DFT results

formula	space group	case	theory	remark	result	lab value
W<sub>4</sub>SSe<sub>6</sub>Te	Cm	-	r2SCAN meta-GGA	doubtful: it includes the strain energy of another functional's geometry	formation energy -0.56 eV per atom	-
K3TeF	Pm-3m	+2.4% biaxial strain in the (001) plane	GGA-PBEsol	-	hole mass (harmonic mean over directions) 0.650 m_e; energy relative to the unstrained cell 4.445 meV/atom; mean in-plane stress, positive in tension 1.086 GPa	-
TaMnH	Amm2	-	GGA-PBEsol	-	density 12.85 g/cm³; mean distance to the nearest neighbour 1.864 Å; lattice constant a 4.165 Å; lattice constant b 3.367 Å; lattice constant c 4.366 Å; mean distance from the Mn site to its 3 nearest neighbours 1.739 Å	-
half-Heusler HfNiSi	-	at 8 GPa	GGA-PBE	doubtful	mean electronic relative permittivity 19.36; long-wavelength refractive index (mean over directions) 4.401	-
Na<sub>2</sub>AgSn	P6<sub>3</sub>/mmc	with the lattice vectors of Na<sub>2</sub>MgSn	MACE-MPA-0 (machine-learned potential)	without LO-TO splitting	highest zone-center phonon 162 cm⁻¹	-
YTaO<sub>4</sub>	P2<sub>1</sub>	-1% equibiaxial strain in (001)	revPBE	-	hole mass (harmonic mean over directions) 1.786 m_e	-
LaScSi<sub>2</sub>O<sub>7</sub>	C2	with the lattice vectors of LuScSi<sub>2</sub>O<sub>7</sub>	HSE06 hybrid DFT	-	calculated band gap 6.86 eV	-
W4S5Se3	Pm	-0.5% biaxial strain in the (001) plane	GFN1-xTB (tight binding)	doubtful	electron effective mass 0.64 electron masses	-
MnB<sub>2</sub>	P6/mmm	+3% equibiaxial strain in (0001)	AM05	-	magnetic moment 0.00 μB per atom	unstrained MnB2 (AlB2 type, P6/mmm): saturation moment per atom 0.0833 μB (bulk magnetic measurements)
Pt3TeSe5	P31m	-	rev-vdW-DF2	-	lattice constant a 6.644 Å; lattice constant c 5.039 Å; density 9.548 g/cm³; mean distance to the nearest neighbour 2.562 Å; shortest distance from Se to its first shell of neighbours 2.545 Å; longest distance from Se to its first shell of neighbours 2.565 Å	-
LaAu	Cmcm	+6.75% shear strain between [100] and [001]	DFT-LDA	-	density of states within about 0.2 eV of the Fermi level 0.760 states/eV per atom; mean Fermi velocity 4.353 10⁵ m/s	-
CsSrCl<sub>3</sub>	Cm	+0.75% [100] uniaxial strain	optB88-vdW	doubtful	calculated band gap 5.00 eV	-